We ran CCSD(T)//ωB97X-D3(BJ) on the polar dissociation of an isolated MgCl(NH2) molecule to MgCl⁺ and NH2⁻ by electron impact (remark: not checked against measurements) and found that its thermochemical threshold at 0 K is 10.56 eV. We ran ωB97M-V//ωB97X-D3(BJ) on the gas-phase ion-pair formation e⁻ + TiCpH2 → TiCpH⁺ + H⁻ + e⁻ (remark: not checked against measurements) and found that its thermochemical threshold at 0 K is 8.27 eV. We ran CCSD(T)//ωB97X-D3(BJ) on dissociative ionization of gaseous CrO2Br into CrO2 + Br⁺ + 2 e⁻ by electron impact (remark: not checked against measurements; some of this molecule's thresholds have a large triples correction; spin-contaminated) and found that its thermochemical threshold at 0 K is 14.74 eV. We ran r2SCAN-D4//ωB97X-D3(BJ) on the gas-phase dissociative ionization e⁻ + MoCp2(NH2) → MoCp(NH2)⁺ + Cp + 2 e⁻ (remark: not checked against measurements) and found that its thermochemical threshold at 0 K is 9.25 eV. We ran PBE0-D3(BJ)//ωB97X-D3(BJ) on the reaction MgFCl(g) + e⁻ → MgF⁺(g) + Cl(g) + 2e⁻ (remark: not checked against measurements) and found that its thermochemical threshold at 0 K is 12.57 eV. We ran ωB97M-V//ωB97X-D3(BJ) on dissociative ionization of gaseous (CH2SiH3)2 into SiH3CH2CH2SiH2 + H⁺ + 2 e⁻ by electron impact (parent molecule: 1,4-disilabutane) (remark: not checked against measurements) and found that its thermochemical threshold at 0 K is 17.40 eV. When dissociative ionization of gaseous ZrHCl into ZrH + Cl⁺ + 2 e⁻ by electron impact is calculated with B2GP-PLYP-D3(BJ)//ωB97X-D3(BJ) (remark: not checked against measurements; a ground state's spin is unsure), the thermochemical threshold at 0 K is 18.20 eV. We ran PBE0-D3(BJ)//ωB97X-D3(BJ) on the gas-phase dissociative electron attachment e⁻ + InMe(Me-amd) → InMe⁻ + Me-amd (Me-amd: N,N'-dimethylacetamidinato) (remark: not checked against measurements) and found that its thermochemical threshold at 0 K is 1.69 eV. We ran PBE0-D3(BJ)//ωB97X-D3(BJ) on the gas-phase electron-impact dissociative ionization Lu(OH)3 + e⁻ → OH⁺ + Lu(OH)2 + 2e⁻ (remark: not checked against measurements) and found that its thermochemical threshold at 0 K is 17.88 eV. When the gas-phase dissociative electron attachment e⁻ + TaEtCl2 → TaCl2⁻ + C2H5 is calculated with B2GP-PLYP-D3(BJ)//ωB97X-D3(BJ) (remark: not checked against measurements; a ground state's spin is unsure), the thermochemical threshold at 0 K is 1.32 eV. When the gas-phase ion-pair formation e⁻ + C2F5CH=CH2 → CF3CF2CHCH⁺ (rearranged) + H⁻ + e⁻ (parent molecule: 3,3,4,4,4-pentafluoro-1-butene) is calculated with B2GP-PLYP-D3(BJ)//ωB97X-D3(BJ) (remark: not checked against measurements), the thermochemical threshold at 0 K is 12.66 eV. We ran B2GP-PLYP-D3(BJ)//ωB97X-D3(BJ) on the gas-phase dissociative ionization e⁻ + BMe2(SiCl3) → BMe2⁺ + SiCl3 + 2 e⁻ (remark: not checked against measurements) and found that its thermochemical threshold at 0 K is 9.78 eV.